Zn on Ge's site in rutile GeO2 (space group P42/mnm) (charge -1, spin 1/2, about D2h symmetry, nucleus: O with 2 Ge at 1.84 to 1.87 Å and 1 Zn at 1.95 Å, 1.95 Å from the atom with the most spin, mean of 4 alike) was studied in DD-PBE0 on HSE06 geometries, where its isotropic hyperfine parameter a for ¹⁷O equals -37.0 MHz, its anisotropic part b of the ¹⁷O hyperfine interaction (A∥ = a_iso + 2b) equals -29.5 MHz, its ¹⁷O quadrupolar coupling constant CQ equals 8.76 MHz and its net spin within the atom's Voronoi cell equals 0.175 electrons.
Within r2SCAN on HSE06 geometries, Rh at the Mg position in MgO (charge 0, spin 1/2, about D4h symmetry, nucleus: O with 5 Mg at 2.09 to 2.13 Å and 1 Rh at 2.12 Å, 2.12 Å from the atom with the most spin, mean of 4 alike) (remark: in a test radical the isotropic part was over 25% off the all-electron value) is found to have an isotropic hyperfine parameter a for ¹⁷O of -10.6 MHz and an anisotropic part b of the ¹⁷O hyperfine interaction (A∥ = a_iso + 2b) of -1.40 MHz.
Os at the Al position in α-Al2O3 (space group R-3c, No. 167) (charge +2, spin 3/2, about C3 symmetry, nucleus: O with 4 Al at 1.79 to 1.98 Å, 3.81 Å from the atom with the most spin, mean of 3 alike) was studied in DD-PBE0 on HSE06 geometries, where its isotropic hyperfine parameter a for ¹⁷O equals -1.09 MHz, its anisotropic part b of the ¹⁷O hyperfine interaction (A∥ = a_iso + 2b) equals -0.43 MHz, its ¹⁷O quadrupolar coupling constant CQ equals 2.27 MHz and its net spin within the atom's Voronoi cell equals 0.004 electrons.
C at the O position neighboring Ti at the Zr position in monoclinic ZrO2 (charge +1, spin 1/2, on the O site with 3 Zr at a mean 2.09 Å, about C1 symmetry, nucleus: O with 3 Zr at 2.04 to 2.15 Å, 2.85 Å from the atom with the most spin) was studied in PBEsol on HSE06 geometries (remark: this charge is never the stable one), where its isotropic hyperfine parameter a for ¹⁷O equals -11.7 MHz, its anisotropic part b of the ¹⁷O hyperfine interaction (A∥ = a_iso + 2b) equals -4.43 MHz, its ¹⁷O quadrupolar coupling constant CQ equals 0.57 MHz and its net spin within the atom's Voronoi cell equals 0.034 electrons.
Within HSE06, Al at the Hf position neighboring F at the O position in polar orthorhombic HfO2 (space group Pca21, No. 29) (charge +1, spin 1/2, on the O site with 3 Hf at a mean 2.10 Å, about C1 symmetry, nucleus: O with 3 Hf at 2.01 to 2.21 Å, 2.78 Å from the atom with the most spin) (remark: a lower, rearranged state exists; the electron may be partly the host's own) is found to have an isotropic hyperfine parameter a for ¹⁷O of -6.44 MHz, an anisotropic part b of the ¹⁷O hyperfine interaction (A∥ = a_iso + 2b) of -5.49 MHz, a ¹⁷O quadrupolar coupling constant CQ of 1.76 MHz, a quadrupole asymmetry parameter of 0.39, a net spin within the atom's Voronoi cell of 0.030 electrons and a site-projected net spin of s character (PAW sphere) of 0.001 electrons.
Al at the Ti position neighboring Ga at the Ti position in rutile TiO2 (space group P42/mnm, No. 136) (charge -1, spin 1/2, about C1 symmetry, nucleus: O with 3 Ti at 1.94 to 1.98 Å, 2.73 Å from the atom with the most spin, mean of 2 alike) was studied in PBEsol on HSE06 geometries (remark: this charge is never the stable one), where its isotropic hyperfine parameter a for ¹⁷O equals -2.17 MHz, its anisotropic part b of the ¹⁷O hyperfine interaction (A∥ = a_iso + 2b) equals -5.32 MHz, its ¹⁷O quadrupolar coupling constant CQ equals 1.18 MHz and its net spin within the atom's Voronoi cell equals 0.032 electrons.
Mg at the Si position neighboring S at the O position in α-quartz SiO2 (space group P3221, No. 154) (charge +1, spin 1/2, about C1 symmetry, nucleus: O with 1 S at 1.59 Å and 1 Si at 1.72 Å, 1.59 Å from the atom with the most spin) was studied in DD-PBE0 on HSE06 geometries (remark: this charge is never the stable one), where its isotropic hyperfine parameter a for ¹⁷O equals -22.1 MHz, its anisotropic part b of the ¹⁷O hyperfine interaction (A∥ = a_iso + 2b) equals -23.8 MHz, its ¹⁷O quadrupolar coupling constant CQ equals -10.6 MHz and its net spin within the atom's Voronoi cell equals 0.126 electrons.
Cr at the La position in hexagonal La2O3 (space group P-3m1, No. 164) (charge -2, spin 5/2, about C1 symmetry, nucleus: O with 3 La at 2.35 to 2.36 Å and 1 Cr at 2.63 Å, 2.63 Å from the atom with the most spin) was studied in DD-PBE0 on HSE06 geometries (remark: this charge is never the stable one; the ground state is unsure), where its isotropic hyperfine parameter a for ¹⁷O equals -4.67 MHz, its anisotropic part b of the ¹⁷O hyperfine interaction (A∥ = a_iso + 2b) equals -0.31 MHz, its ¹⁷O quadrupolar coupling constant CQ equals -1.61 MHz and its net spin within the atom's Voronoi cell equals 0.042 electrons.
Within HSE06, S on O's site in HfZrO4 (space group Pc) (polar orthorhombic phase, Hf and Zr in alternate (001) planes, charge -1, spin 1/2, on the O site with 1 Hf and 2 Zr at a mean 2.11 Å, about C1 symmetry, nucleus: O with 2 Zr at 2.13 to 2.14 Å and 2 Hf at 2.15 to 2.20 Å, 2.13 Å from the atom with the most spin) is found to have an isotropic hyperfine parameter a for ¹⁷O of 1.12 MHz, an anisotropic part b of the ¹⁷O hyperfine interaction (A∥ = a_iso + 2b) of -5.88 MHz, a ¹⁷O quadrupolar coupling constant CQ of -1.08 MHz, a quadrupole asymmetry parameter of 0.63, a net spin within the atom's Voronoi cell of 0.071 electrons and a p contribution to the site's PAW-sphere spin magnetisation of 0.013 electrons.
Ca at the Y position neighboring Ge at the Y position in cubic Y2O3 (space group Ia-3, No. 206) (charge +1, spin 1/2, on the Y site with 6 O at a mean 2.28 Å and the Y site with 6 O at a mean 2.28 Å, about C1 symmetry, nucleus: O with 1 Ge at 1.81 Å and 3 Y at 2.46 to 2.68 Å, 2.76 Å from the atom with the most spin) was studied in HSE06, where its isotropic hyperfine parameter a for ¹⁷O equals -7.18 MHz, its anisotropic part b of the ¹⁷O hyperfine interaction (A∥ = a_iso + 2b) equals -9.24 MHz, its ¹⁷O quadrupolar coupling constant CQ equals -6.40 MHz, its quadrupole asymmetry parameter equals 0.15, its net spin within the atom's Voronoi cell equals 0.050 electrons and its site-projected net spin of s character (PAW sphere) equals 0.001 electrons.
Ti at the Hf position neighboring a vacant Hf site in hafnon (HfSiO4) (charge -1, spin 1/2, about C1 symmetry, nucleus: O with 1 Si at 1.69 Å and 1 Hf at 2.36 Å, with the most spin) was studied in r2SCAN on HSE06 geometries (remark: this charge is never the stable one; in a test radical the isotropic part was over 25% off the all-electron value), where its isotropic hyperfine parameter a for ¹⁷O equals -89.2 MHz and its anisotropic part b of the ¹⁷O hyperfine interaction (A∥ = a_iso + 2b) equals -118 MHz.
Within r2SCAN on HSE06 geometries, Ag on Zn's site next to a vacancy of Zn in wurtzite ZnO (space group P63mc) (charge 0, spin 1/2, about Cs symmetry, nucleus: O with 3 Zn at 2.01 Å, with the most spin) (remark: in a test radical the isotropic part was over 25% off the all-electron value) is found to have an isotropic hyperfine parameter a for ¹⁷O of -74.3 MHz and an anisotropic part b of the ¹⁷O hyperfine interaction (A∥ = a_iso + 2b) of -88.8 MHz.